Computed values

We ran r²SCAN, static, by perturbation theory on CsMg6Al5Te14 (space group P1) and found that its maximum static nonlinear optical coefficient d over all directions for parallel polarisations is 21.69 pm/V and its static Kurtz–Perry coefficient d_KP is 14.83 pm/V.
We ran the static χ⁽²⁾, static, by perturbation theory on ScSb(BO3)2 (space group R-3, #148) and found that its maximum static nonlinear optical coefficient d over all directions for parallel polarisations is 0.00 pm/V and its static Kurtz–Perry coefficient d_KP is 0.00 pm/V.
We ran r²SCAN, static, by perturbation theory on PbZrMoO6 (space group R3m, #160) and found that its maximum static nonlinear optical coefficient d over all directions for parallel polarisations is 22.22 pm/V and its static Kurtz–Perry coefficient d_KP is 15.30 pm/V.